Computed values

CeCdN2 (space group P3m1) | r2SCAN meta-GGA | total magnetic moment per atom: 0.00 μB/atom
Zn₃F₇ (space group Cmmm) | r2SCAN+rVV10 | total magnetic moment per atom: 0.00 μB/atom
Zr₂MgSc (space group P3m1) | r2SCAN meta-GGA | total magnetic moment per atom: 0.00 μB/atom
Sr₄Ge₄SeS₇ (space group P2₁) | r2SCAN+rVV10 | total magnetic moment per atom: 0.00 μB/atom
Ga₄Li₃ (space group R3m) | r2SCAN meta-GGA | total magnetic moment per atom: 0.00 μB/atom
tetragonal Cu₃YBa₂O₆ | r2SCAN+rVV10 | total magnetic moment per atom: 0.00 μB/atom
Sr2Hg2SeS3 (space group Pm) | DFT (PBEsol) | total magnetic moment per atom: 0.00 μB/atom
In₂Sr₄N (space group Cmmm) | r2SCAN meta-GGA | total magnetic moment per atom: 0.00 μB/atom
VTiGe (space group P4/nmm) | r2SCAN meta-GGA | total magnetic moment per atom: 0.00 μB/atom
Ge₃PO₄Cl₃ (space group R3) | r2SCAN+rVV10 | total magnetic moment per atom: 0.00 μB/atom
Ta₃KS₆ (space group R32) | r2SCAN+rVV10 | total magnetic moment per atom: 0.00 μB/atom
rhombohedral perovskite CsGeI₃ | r2SCAN meta-GGA | total magnetic moment per atom: 0.00 μB/atom
Nb₆CsSe₈ (space group P3̄) | r2SCAN+rVV10 | total magnetic moment per atom: 0.00 μB/atom
AgPt₅P (space group P4/mmm) | r2SCAN meta-GGA | total magnetic moment per atom: 0.00 μB/atom
TaH₂ (space group P6₃mc) | DFT (PBEsol) | total magnetic moment per atom: 0.00 μB/atom
CuLaSi (space group P6₃/mmc) | r2SCAN+rVV10 | total magnetic moment per atom: 0.00 μB/atom
Rh₅ZrScP₂ (space group P4/mmm) | DFT (PBEsol) | total magnetic moment per atom: 0.00 μB/atom
RbCa2RhH8 (space group P-3m1) | r2SCAN meta-GGA | total magnetic moment per atom: 0.00 μB/atom
Ba2YAsO6 (space group Fm-3m) | r2SCAN meta-GGA | total magnetic moment per atom: 0.00 μB/atom
LiClO₄ (space group Pna2₁) | r2SCAN meta-GGA | total magnetic moment per atom: 0.00 μB/atom
LaCd2 (space group Imma) | r2SCAN meta-GGA | total magnetic moment per atom: 0.00 μB/atom
SrAg2Br4 (space group I4/mmm) | r2SCAN meta-GGA | total magnetic moment per atom: 0.00 μB/atom
Zr₃O (space group P3̄1m) | r2SCAN meta-GGA | total magnetic moment per atom: 0.00 μB/atom
Rb2Be2O3 (space group Immm) | r2SCAN+rVV10 | total magnetic moment per atom: 0.00 μB/atom